Calculated properties

[rev-vdW-DF2] Sb-substituted NiAl(100) (Al-terminated, one Al → Sb, site depth 2.9 Å) (remark: this method missed its lab check on pure metals): segregation energy (from the like site 5.7 Å deep, negative if this site is favored) = -0.07 eV
[r2SCAN+rVV10 on rescaled rev-vdW-DF2 geometries] Pd in place of one Si atom in the top plane of the Si-terminated IrSi(011) surface, axes b < a < c (remark: the same calculation in rev-vdW-DF2 missed its lab check on pure metals; reference state: a whole plane shifted sideways, so it may depend on the slab's size): segregation energy (from the like site 4.5 Å deep, negative if this site is favored) = -1.28 eV
[PBEsol on r2SCAN geometries] ZnS [F-43m, #216], S vacancy at the intrinsic stacking fault on (111), q = 0 (remark: not checked against measurements): segregation energy (on the site nearest the fault plane, negative if bound) = -0.001 eV, segregation energy (on the lowest site near the fault, negative if bound) = -0.009 eV
[rev-vdW-DF2] substitutional Zr at a top-layer Ni site of the Ni-terminated δ-Ni2Si(100) surface, lattice parameters b < a < c (remark: this method missed its lab check on pure metals): segregation energy (from the like site 4.4 Å deep, negative if this site is favored) = -0.69 eV
[RPBE on r2SCAN geometries] Os [P6_3/mmc, #194], In on Os's site at the I2 stacking fault on (0001) (remark: not checked against measurements; the reference site may not be converged): segregation energy (on the site nearest the fault plane, negative if bound) = -0.949 eV